Formula	Space group	Case	Theory	Remark	Result
rhombohedral In3Te4	R-3m	-	rev-vdW-DF2	-	near-Fermi-level density of states (DOS, window half-width ≈ 0.4 eV) 0.241 states/eV per atom
Mn2Pd7Sn3	I4/mmm	neutral Mn-on-Sn antisite (8-fold site), 24-atom cell	r²SCAN+rVV10	-	near-Fermi-level density of states (DOS, window half-width ≈ 0.4 eV) 0.413 states/eV per atom; electron spin polarization in an energy window around EF -9.00 %; M_tot per cell 22.28 μB; largest atomic spin magnetic moment 4.317 μB
ZrTiTe4	P2/m	-	MS-B86bl	-	near-Fermi-level density of states (DOS, window half-width ≈ 0.4 eV) 0.399 states/eV per atom
tetragonal HfNb2Mo3	P4/mmm	scandium-on-niobium substitution (Sc_Nb), 1 in 8	HSE06	-	near-Fermi-level density of states (DOS, window half-width ≈ 0.4 eV) 0.923 states/eV per atom
hexagonal Ba5Sb3	P6_3/mcm	neutral vacancy on the barium sublattice (V_Ba) (14-fold site), 32-atom cell	MS0	-	near-Fermi-level density of states (DOS, window half-width ≈ 0.4 eV) 0.310 states/eV per atom
hexagonal Mg9Si5	P6_3/m	nickel-on-magnesium substitution (Ni_Mg) (11-fold site), 1 in 18	PBEsol	-	near-Fermi-level density of states (DOS, window half-width ≈ 0.4 eV) 0.252 states/eV per atom
tetragonal Al	I4/mmm	substitutional gold (Au_Al), 1 in 36	rVV10	-	near-Fermi-level density of states (DOS, window half-width ≈ 0.4 eV) 0.388 states/eV per atom
triclinic Ba2AgCu	P-1	neutral vacancy on the barium sublattice (V_Ba) (7-fold site), 32-atom cell	HSE06	-	near-Fermi-level density of states (DOS, window half-width ≈ 0.4 eV) 0.616 states/eV per atom
NbNi2	P63/mmc	-	HSE03	-	near-Fermi-level density of states (DOS, window half-width ≈ 0.4 eV) 1.074 states/eV per atom
Heusler TiCo2Al	-	copper-on-titanium substitution (Cu_Ti), 25% Cu	HLE17	doubtful	near-Fermi-level density of states (DOS, window half-width ≈ 0.4 eV) 0.566 states/eV per atom; electron spin polarization in an energy window around EF 12.19 %; M_tot per cell 3.994 μB; largest atomic spin magnetic moment 0.885 μB
Rh3AuZn4	Pmmm	Al substituting for Zn (next to 4 Au and 4 Rh), 1 in 16	WC	-	near-Fermi-level density of states (DOS, window half-width ≈ 0.4 eV) 0.324 states/eV per atom
WMo3P6As2	Cm	neutral As-on-Mo antisite (site 3 of 3), 36-atom cell	r²SCAN	-	near-Fermi-level density of states (DOS, window half-width ≈ 0.4 eV) 0.210 states/eV per atom
YScAlIn3Te6	C2	-	LAK	-	near-Fermi-level density of states (DOS, window half-width ≈ 0.4 eV) 0.186 states/eV per atom
monoclinic La2RhFeSi4	Pm	-	r²SCAN	-	near-Fermi-level density of states (DOS, window half-width ≈ 0.4 eV) 0.408 states/eV per atom
γ-Ti3O5	-	-	HSE12	doubtful: a missing or small moment may come from starting with too little spin, or none	near-Fermi-level density of states (DOS, window half-width ≈ 0.4 eV) 0.051 states/eV per atom
orthorhombic Sr2MgAu3Al4	C222	-	r²SCAN	-	near-Fermi-level density of states (DOS, window half-width ≈ 0.4 eV) 0.463 states/eV per atom